First-principles data

HfPtNi₄ [F4̄3m], +3.38% [001]/[110] shear strain / vdW-DF2 / average DOS within approximately ±0.2 eV of the Fermi level: 0.976 states/eV per atom
AgCu₂Al₄ [Cmmm], cell parameters taken from RhCu₂Al₄ / rSCAN / average DOS within approximately ±0.2 eV of the Fermi level: 0.247 states/eV per atom
WVS₄ [Cmm2], cell parameters taken from WMoS₄ / DFT (LDA) / average DOS within approximately ±0.2 eV of the Fermi level: 0.486 states/eV per atom
Rh₂Pt₇ [Fmmm] / DFT-r2SCAN / average DOS within approximately ±0.2 eV of the Fermi level: 1.857 states/eV per atom
In₃GaBSb₅ [R3m], uniaxial strain ε = -1% along [0001] / DFT-r2SCAN / average DOS within approximately ±0.2 eV of the Fermi level: 0.070 states/eV per atom / strain energy: 0.947 meV/atom / longitudinal stress in uniaxial tension (+) or compression (−): -0.966 GPa
orthorhombic FeB₄, uniaxial strain ε = +3% along [010] / DFT-r2SCAN / average DOS within approximately ±0.2 eV of the Fermi level: 0.312 states/eV per atom / strain energy: 13.37 meV/atom / longitudinal stress in uniaxial tension (+) or compression (−): 20.12 GPa
FeMnNi3 [Imm2] / DFT-r2SCAN (remark: doubtful: it relaxed to a cell whose proportions differ from the given one's by over 8%) / average DOS within approximately ±0.2 eV of the Fermi level: 0.529 states/eV per atom / spin polarization ratio near the Fermi energy: -42.52 % / maximum site-projected spin moment: 3.663 μB
BaLiZnAl [R3m] / GAM / average DOS within approximately ±0.2 eV of the Fermi level: 0.475 states/eV per atom / average Fermi velocity: 4.591 10⁵ m/s
Au₃VO₄ [I4̄2m] / DFT-r2SCAN / average DOS within approximately ±0.2 eV of the Fermi level: 0.332 states/eV per atom
TiNi5Cu2 [I4/mmm] / r2SCAN+rVV10 (remark: doubtful: the average over energy may be far from the value at the Fermi level itself, and can even change the other way) / average DOS within approximately ±0.2 eV of the Fermi level: 0.687 states/eV per atom
CdCoOS [P4/nmm] / v2-sregTM / average DOS within approximately ±0.2 eV of the Fermi level: 0.349 states/eV per atom / spin polarization ratio near the Fermi energy: -20.57 % / maximum site-projected spin moment: 2.084 μB
TaVPd4Ni2 [C222] / DFT-r2SCAN / average DOS within approximately ±0.2 eV of the Fermi level: 0.503 states/eV per atom / spin polarization ratio near the Fermi energy: 31.67 % / maximum site-projected spin moment: 1.372 μB